Simulation summary

an O vacancy near the interface of amorphous HfO2 on amorphous Al2O3, 0.5 Å into the amorphous Al2O3 from interface 2, at a site bonded to 2 Al + 1 Hf by r²SCAN (remark: one site in one model; a metastable level in HSE06; the glass itself may hold the carrier; the same calculation in HSE06 missed its lab check) -> thermodynamic transition level ε(0/-1) relative to the valence band maximum of amorphous HfO$_{2}$ 4.18 eV, thermodynamic transition level ε(-1/-2) relative to the valence band maximum of amorphous HfO$_{2}$ 4.09 eV
an O vacancy near the interface of amorphous HfO2 on amorphous SiO2, 0.3 Å into the amorphous HfO2 from interface 1, at a site bonded to 1 Hf + 1 Si by HSE06 (remark: one site in one model; a lower structure may be missing; this method missed its lab check) -> thermodynamic transition level ε(+2/0) relative to the valence band maximum of amorphous HfO$_{2}$ 3.16 eV, conduction band minimum of amorphous HfO$_{2}$ minus the (+2/0) charge transition level 2.39 eV, thermodynamic transition level ε(+2/0) relative to the valence band maximum of amorphous SiO$_{2}$ 3.99 eV, conduction band minimum of amorphous SiO$_{2}$ minus the (+2/0) charge transition level 3.48 eV